| Compound | Space group | Case | Functional | Remark | Result |
|---|---|---|---|---|---|
| RuAl | Pm-3m | Ta migration by the vacancy mechanism, starting from Ta on Ru's site and a vacancy of Ru, whose lowest pair has Ta moved to Al's site | PBEsol on r²SCAN geometries | the same calculation in r2SCAN missed its lab check; an upper bound | activation energy of diffusion at a fixed vacancy concentration 2.13 eV |
| pristine monoclinic ZrO2(001) | - | etch step *OH + *OH → *O + H2O(g) (H2O forming from OH and a neighbouring OH; once the site has reacted with 2 HBr), in-plane supercell area: 1.07 nm2 | rev-vdW-DF2//r²SCAN+rVV10 | not checked against measurements; the initial surface may have a lower form; the product is barely a minimum; the surface is metastable, as it has a lower form | reaction energy with the products still adsorbed 0.09 eV |
| originally bare cubic-phase TaN(100) in which 5.2 N per nm² were replaced by 3 Cl apiece | - | reaction N(surface) + 3 HCl(g) → 3 Cl(surface) + NH3(g), in-plane supercell area: 0.77 nm2 | rev-vdW-DF2//r²SCAN+rVV10 | not checked against measurements; a rebuilt layer, which a real surface needn't reach; r2SCAN+rVV10's magnetism here may be an artefact; the slab may be too thin; the starting surface has a lower form | mean energy change of the reaction on going from zero to this coverage -2.86 eV; mean energy of reaction for raising the coverage from 2.6 per nm² to this value -1.64 eV |
| the reaction Mo(cyclo[CCHCHCHCH])(Cp)* → Mo(Cp)* + cyclo[CCHCHCHCH]* on Mo/Si-terminated tetragonal MoSi2(110) | - | - | harmonic transition-state theory on RPBE//rev-vdW-DF2 | the saddle has no imaginary mode on a rigid slab | log10 of the site-normalized backward rate constant in s⁻¹ at unit coverages, 300 °C 6.9 |
| amorphous Ga-Zn oxide (Ga:Zn = 1:2) | - | O atom (neighbours Ga at 1.83 Å (which has 5 O), Zn at 1.86 Å (4 O), Zn at 2.01 Å (4 O); 2.68 Å from the defect) at an O vacancy holding one H (charge -1; as H on metal; the missing O was bonded to 4 Zn; nearest metals Zn at 1.7 Å, Zn at 2.0 Å, Zn at 2.3 Å, Zn at 2.7 Å and Zn at 3.3 Å) | HSE06 ΔSCF on r²SCAN geometries | not checked against measurements; a learned potential made the glass; it may ionize in a larger cell; metals trap two of the electrons, and in HSE06 such forms are almost never as stable as charge +1; includes a lasting rearrangement of the glass; without the cell's charged background, about 0.2 eV higher per unit of positive charge | ΔE_B(O 1s) with respect to the pristine-film O average -0.22 eV |
| α-alumina | R-3c | fluorine replacing oxygen next to hafnium replacing aluminum (FO–HfAl), most stable geometry for each charge state | DD-r²SCAN | its two charges lie on unlike sites or axes; not checked against measurements | transition level ε(0/−1) measured from the VBM 7.73 eV; pressure derivative of the (0/-1) level position above the valence-band maximum -18 meV/GPa; d[E_C − ε(0/-1)]/dP 68 meV/GPa |
| Ru(0001) with 1 ML of H in fcc sites | - | Si atom (bonded to 2 H and 2 N, and to 2 Ru of the surface) of intact adsorbed SiH2(NHtBu)2, adsorption density 0.63 nm⁻² | RPBE ΔSCF on r²SCAN+rVV10 geometries | its lab check passed, but had no case like this; at best metastable, as a reacted form is lower | Si 2p3/2 core-level binding energy relative to E_F (calibrated against one experimental peak) 100.68 eV |
| 4H-SiC | P63mc | Si on C's site next to interstitial O, in its lowest form at each charge | HSE06 | not checked against measurements | E_f(strained) − E_f(unstrained) for q = +2 at E_F = E_VBM, hydrostatic ΔV/V_0 = -1.5% 369 meV; E_f(strained) − E_f(unstrained) for q = +2 at E_F = E_VBM, hydrostatic ΔV/V_0 = +1.5% -365 meV; strain-induced shift in formation energy under -2% in-plane biaxial strain on (001), q = +2, E_F = E_VBM 796 meV; strain-induced shift in formation energy under +2% in-plane biaxial strain on (001), q = +2, E_F = E_VBM -507 meV; formation energy at -1% strain under [100] uniaxial stress relative to the unstrained crystal, charge state +2, energetically most favourable orientation, Fermi level at the valence band maximum 59 meV; formation energy at +1% strain under [100] uniaxial stress relative to the unstrained crystal, charge state +2, energetically most favourable orientation, Fermi level at the valence band maximum -176 meV |
| unfunctionalized TiN(100) | - | ordered monolayer of the phosphonic acid C11H23O3P (R-PO(OH)2 → RPO3H* + ½ H2, R = undec-10-enyl) | optB88-vdW on rev-vdW-DF2 geometries | not checked against measurements; a small difference, which magnifies errors | ΔE_rxn per additional molecule for a coverage change from 3.20 to 3.74 nm⁻² (exothermic if negative) -5.2 eV; ΔE_rxn per additional molecule for a coverage change from 3.74 to 4.48 nm⁻² (exothermic if negative) -4.1 eV |
| monoclinic hafnium oxide | P21/c | rhodium replacing hafnium (RhHf), charge -2, spin 1/2, about C1 symmetry, nucleus: O with 3 Hf at 2.08 to 2.14 Å, 2.54 Å from the atom with the most spin | r²SCAN on HSE06 geometries | - | Voronoi spin population of the atom 0.040 electrons |
| Ga vacancy near the interface of amorphous SiO2 on amorphous InGaZnO4 (model 2) | - | at a depth of 2.4 Å in amorphous InGaZnO4 from interface 1 | TASK | one site in one model; a metastable level in HSE06; the glass itself may hold the carrier; the defect moves or rebonds away from this site; includes a wider rearrangement of the stack; the carrier is trapped on other atoms nearby; the same calculation in HSE06 missed its lab check | (-2/-3) charge transition level above the VBM of amorphous InGaZnO4 0.84 eV |
| diamond(111), with one H on each top C atom | - | etch step (*C)2CH2 → the surface without it + CH2(g) (CH2 leaving; once the site has reacted with 1 H2), 0.88 nm² cell | transition-state theory on r²SCAN+rVV10 | this method missed its lab check on barriers; a spin crossing wasn't calculated; the path was followed in a higher electronic state | barrier-crossing rate constant at 25 °C, expressed as log10(k/s⁻¹) -48.2; barrier-crossing rate constant at 250 °C, expressed as log10(k/s⁻¹) -21.0; barrier-crossing rate constant at 600 °C, expressed as log10(k/s⁻¹) -6.3 |
| α-cristobalite SiO2(101) with 4.9 single silanols per nm² | - | band of the antisymmetric Si-O stretch of O bonded to two Si (one mode per cell) at the reacting site before the step O-SiMe3* + AlMe2(OiPr) → O-AlMe(OiPr)* + SiMe4 (earlier: SiMe3(NMe2) binds at O-H and loses NMe2 as HNMe2), 1.6 nm² cell | rev-vdW-DF2 | - | bond length averaged over the stretching bonds 1.640 Å |
| Si4O5N2 on Si(001) | - | Si atom (bonded to 4 Si at 2.33 to 2.47 Å; 4.1 Å from the defect's centre; 5.2 Å into the Si from the interface) at interstitial H (charge -1; 7.4 Å into the Si from the interface) in a stack | PBEsol ΔSCF on HSE06 geometries | atoms' shifts narrowly missed their lab check; one small model of the interface; the frozen core made Si's shifts 12% too large in test molecules | binding-energy shift of the Si 2p photoemission line from its mean position in the defect-free Si interior -0.73 eV; initial-state (IS) core-level shift ΔE_IS of Si 2p, with the mean binding energy inside the defect-free silicon taken as zero -0.66 eV; core-hole relaxation contribution to the Si 2p photoelectron binding-energy shift, with zero at the mean line inside the defect-free silicon -0.07 eV |
| the reaction Ir(cod)Cp(g) + 67/2 H2O2(g) → Ir(s) + 12 CO2(g) + CO(g) + 42 H2O(g) | - | cod: 1,5-cyclooctadiene | rev-vdW-DF2 | this method missed its lab check, putting depositions too far uphill | E_elec(products) − E_elec(reactants) -103.04 eV; reaction Gibbs energy at 200 °C with all gaseous species at partial pressures of 1 bar -117.38 eV; reaction Gibbs energy at 300 °C with all gaseous species at partial pressures of 1 bar -120.21 eV; reaction Gibbs energy at 400 °C with all gaseous species at partial pressures of 1 bar -122.96 eV |
| additional niobium atom in the amorphous W64B20N16 matrix | - | atom relaxed after insertion at the largest voids, unweighted mean over sites | r²SCAN | a learned potential made the glass | Bader charge of Nb at its equilibrium site 1.32 e; volume of the Bader basin of Nb at its resting site 12.5 Å^3; μ(Nb) at the equilibrium site 0 μB; shortest Nb–X distance (X = any atom), relaxed geometry 2.12 Å |
| Si (silicon) | - | substitutional bismuth next to substitutional selenium (BiSi–SeSi), most stable geometry for each charge state | DD-r²SCAN | - | V_rel (q = 0) 18.0 Å^3; slope of the defect formation energy versus biaxial strain in the (001) plane (tensile positive) for charge state 0 -141 meV/%; dE_f/dε for uniaxial stress ∥ [110] (ε > 0 in tension, q = 0, min. over orientations) -91 meV/%; dE_f/dε for uniaxial stress ∥ [110] (ε > 0 in tension, q = 0, max. over orientations) -41 meV/% |
| monoclinic gallium oxide | - | carbon replacing oxygen next to magnesium replacing gallium (CO–MgGa), charge 0, spin 1/2, on the O site with 3 Ga at a mean 1.91 Å and the Ga site with 6 O at a mean 2.00 Å, about C1 symmetry, nucleus: Ga with 5 O at 1.97 to 2.08 Å and 1 C at 2.02 Å, 2.02 Å from the atom with the most spin | HSE06 | the isotropic part lacks core polarization | isotropic hf interaction constant a of ⁶⁹Ga -42.7 MHz; Ga-69 dipolar hyperfine constant A_dip (A∥ = A_iso + 2A_dip) 6.99 MHz |
| Sr,Ta co-doped antipolar orthorhombic Pbca Hf0.5Zr0.5O2 with 3.12% Sr and 6.25% Ta on the cation sites | - | fully relaxed, single Zr15Hf14Ta2SrO64 SQS | LDA | not checked against measurements | energy above the polar orthorhombic phase (Pca2_1) -16.9 meV per formula unit |
| gas-phase protolysis Ru(Me-amd)2(CO)2 + (CH3)3CNH2 → Ru((CH3)3CNH)(Me-amd)(CO)2 + HMe-amd | - | HMe-amd: N,N'-dimethylacetamidine, Me-amd: N,N'-dimethylacetamidinate | transition-state theory with Eckart tunneling on PBE0-D3(BJ)//ωB97X-D3(BJ) (ωB97X-V for some structures) | the same calculation in ωB97M-V missed its lab check on rates; in ωB97M-V at 300 °C it's limited by the products' separation, so only an upper bound; overstated, as the saddle lies below the reactants; a second search found a slower path, over a saddle | log10(k_∞/cm³ molecule⁻¹ s⁻¹) at 100 °C -23.3; log10(k_∞/cm³ molecule⁻¹ s⁻¹) at 200 °C -20.1; log10(k_∞/cm³ molecule⁻¹ s⁻¹) at 300 °C -17.9; log10(k_∞/cm³ molecule⁻¹ s⁻¹) at 400 °C -16.4 |
| Ni(dmap)2 adsorbed on Ni/Si-terminated NiSi(111) precovered with 3.9 I per nm² | - | 1.54 nm² cell, dmap: 1-dimethylamino-2-propoxide | rev-vdW-DF2 | - | d_min(Ni–Si), adsorbate Ni to surface Si 2.16 Å; shortest bond between an Ni atom of the adsorbate and an Ni atom of the surface 2.67 Å; d_min(O–Si), adsorbate O to surface Si 1.66 Å; r_max(C–C), adsorbate-internal bonds 1.54 Å; intra-adsorbate Ni–O bond length 2.19 Å; longest carbon-oxygen bond length in the adsorbate 1.47 Å |
| low-density a-InGaZnO4 (ρ = 5.53 g/cm³) | - | Ga atom (bonded to 4 O; 3.72 Å from the defect) at an O vacancy with one H 2.7 Å away (charge -1; as H on metal; the missing O was bonded to 1 Ga and 2 Zn; the metals nearest to the vacant site are Ga at 1.4 Å, Zn at 1.8 Å, Ga at 2.9 Å, Zn at 3.4 Å and Ga at 3.7 Å) | r²SCAN | such values missed their lab check; a learned potential made the glass; metals trap two of the electrons, and in HSE06 such forms are almost never as stable as charge +1 | NQCC C_Q for Ga-71 -13.8 MHz; quadrupole asymmetry parameter η 0.47 |
| interstitial O near the interface of amorphous HfO2 on amorphous InGaZnO4 | - | 0.0 Å into the amorphous HfO2 from interface 1, bonded to 2 O at charge +2, bonded to 1 Ga + 1 Hf + 1 Zn at charge -2 | HSE06 | one site in one model; the defect moves or rebonds away from this site | total spin magnetisation in charge state 0 0.00 μB; length of the shortest bond formed by the O atom, with O, in the 0 charge state 1.437 Å; intrinsic atomic orbital (IAO) partial charge of O in charge state 0 -0.58 e |
| MgO (magnesium oxide) | - | interstitial aluminum (Al_i) diffusion, path: the lowest for long-range travel, charge +1 | r²SCAN | not checked against measurements | E_m 1.65 eV; migration volume (positive if pressure raises the barrier) 3.2 Å^3; strain derivative of the migration barrier for biaxial strain in the (001) plane (tensile positive), minimum over orientations -208 meV/%; maximum ∂E_m/∂ε_biax over orientations, (001) plane, tensile strain positive 34 meV/%; (∂E_m/∂ε)_min over orientations, uniaxial stress along [110], tension positive -178 meV/%; maximum strain derivative of the migration barrier over orientations, uniaxial stress along [110] (tensile strain positive) 45 meV/% |